Crystal, System, Method, Remark, Result
formation of CH* and H* from CH2* on the Al/Rh-terminated RhAl(110) slab with Al(CH3) preadsorbed at a surface density of 5.9 nm⁻², 1.01 nm² of surface per periodic cell, RPBE//rev-vdW-DF2, "an adsorbed state may be short-lived; the surface itself rearranges; only an estimate, as no saddle converged", reverse activation barrier from the separately adsorbed products 0.90 eV
CH3OH* → CH2OH* + H* on Ru(0001) already carrying 2.0 × 10¹⁴ CH2CHCHCH2/cm², 1.02 nm² of surface per periodic cell, RPBE//rev-vdW-DF2, -, reverse activation barrier from the separately adsorbed products 0.84 eV
the reaction SiH2I2* → SiH2I* + I* on Si-terminated TaSi2(10-12) precovered with 3.9 N(CH3)2 per nm², 1.53 nm² cell, r2SCAN+rVV10//rev-vdW-DF2, "the same calculation in rev-vdW-DF2 missed its lab check on clean surfaces' barriers; the surface itself rearranges; the layer rearranges into a higher form than its reference, and a lower one may exist; an adsorbed state may be short-lived; only an estimate, as no saddle converged", reverse activation barrier from the separately adsorbed products 1.64 eV
reaction SiH3Cl* → SiH3* + Cl* on Si-terminated MnP-type RhSi(011) (axes b < a < c) precovered with 4.4 PF3 per nm², 1.58 nm² of surface per periodic cell, RPBE//rev-vdW-DF2, -, reverse activation barrier from the separately adsorbed products 1.85 eV; energy of the transition state relative to the gas-phase reactant 2.51 eV
formation of 2 H* from surface-bound H2 on the (111) facet of Rh with CHC already adsorbed at an areal density of 4.0 nm⁻², 1.01 nm² of surface per periodic cell, rev-vdW-DF2, this method missed its lab check on clean surfaces' barriers; the surface itself rearranges; the top lies below the separated reactants or products, "reverse activation barrier from the separately adsorbed products 0.78 eV; energy of the transition state relative to the gas-phase reactant -0.30 eV; energy of the transition state less that on the clean surface, both relative to the gas 0.15 eV"
decomposition of SiH2I2* into SiHI2* and H* over Si-terminated C54 TiSi2(111) with N(CH3)2 preadsorbed at 3.7 × 10¹⁴ cm⁻², 1.36 nm² of surface per periodic cell, r2SCAN+rVV10//rev-vdW-DF2, "the same calculation in rev-vdW-DF2 missed its lab check on clean surfaces' barriers; the layer rearranges into a higher form than its reference, and a lower one may exist", reverse activation barrier from the separately adsorbed products 1.57 eV
SiH2I2(ads) → SiHI2(ads) + H(ads) over EtCp-precovered (1.9 per nm²) Co/Si-terminated CoSi(100), 1.56 nm² of surface per periodic cell, RPBE//rev-vdW-DF2, -, reverse activation barrier from the separately adsorbed products 0.14 eV; energy of the transition state relative to the gas-phase reactant -0.74 eV
Al(CH3)3* dissociating to Al(CH3)2* + CH3* on Al/Ni-terminated NiAl(110) carrying 1.2 preadsorbed iPr-dad per square nanometre, "1.64 nm² cell, iPr-dad: 1,4-diisopropyl-1,4-diazabutadiene", RPBE//rev-vdW-DF2, -, reverse activation barrier from the separately adsorbed products 0.29 eV; energy of the transition state relative to the gas-phase reactant 0.72 eV
SiH2Cl2(ads) → SiH2Cl(ads) + Cl(ads) over EtCp-precovered (1.9 per nm²) Ni/Si-terminated NiSi(111), 1.54 nm² of surface per periodic cell, r2SCAN+rVV10//rev-vdW-DF2, "the same calculation in rev-vdW-DF2 missed its lab check on clean surfaces' barriers; only an estimate, as no saddle converged; the top lies below the separated reactants or products", reverse activation barrier from the separately adsorbed products 1.53 eV
elementary step SiH2I2* → SiH2I* + I* on NbSi2(10-12) (Si termination) with N(CH3)2 pre-adsorbed at 3.9 per nm², 1.53 nm² of surface per periodic cell, RPBE//rev-vdW-DF2, "the layer rearranges into a higher form than its reference, and a lower one may exist; only an estimate, as no saddle converged", reverse activation barrier from the separately adsorbed products 1.86 eV
"SiH3Cl(ads) → SiH2Cl(ads) + H(ads) on MoSi2(112) (tetragonal, Si termination, I precoverage 5.6 nm⁻²)", 1.24 nm² of surface per periodic cell, optB88-vdW//rev-vdW-DF2, "the same calculation in rev-vdW-DF2 missed its lab check on clean surfaces' barriers; the surface itself rearranges; the layer rearranges into a higher form than its reference, and a lower one may exist; an adsorbed state may be short-lived; the search may have missed a lower arrangement of the layer", reverse activation barrier from the separately adsorbed products 1.07 eV
the reaction HCOOH* → HCO* + OH* on Mo(321) precovered with 9.0 CO per nm², 1.11 nm² cell, optB88-vdW//rev-vdW-DF2, "the same calculation in rev-vdW-DF2 missed its lab check on clean surfaces' barriers; the layer rearranges into a higher form than its reference, and a lower one may exist; the layer has a lower arrangement that the search missed; the barrier may be too high, as the path starts above the reactants' lowest state; the search may have missed a lower arrangement of the layer", reverse activation barrier from the separately adsorbed products 1.50 eV